DFT results

reaction Pt(CH2CHCH2)2* + H* → Pt(CH2CHCH2)* + CH3CHCH2* on Si-terminated PtSi(011) (axes b < a < c) precovered with 2.5 H per nm², lateral cell area: 1.58 nm² by rev-vdW-DF2 (remark: the barrier may be too low, as DFT didn't follow the whole path; DFT didn't follow the whole path) => Pt-C separation at the saddle point for the dissociating bond 2.30 angstrom, carbon-hydrogen distance in the activated complex (bond being formed) 1.51 angstrom, imaginary frequency of the transition state (magnitude, rigid slab) 1303 cm⁻¹, net Bader charge of the adsorbate at the transition state -1.72 e, change in forward activation energy on including zero-point energy -0.11 eV
dissociation of adsorbed Pt(CO) into Pt* and CO* on Pt(111) by rev-vdW-DF2 => Pt-C separation at the saddle point for the dissociating bond 2.58 angstrom, imaginary frequency of the transition state (magnitude, rigid slab) 184 cm⁻¹, net Bader charge of the adsorbate at the transition state -0.09 e, change in forward activation energy on including zero-point energy -0.03 eV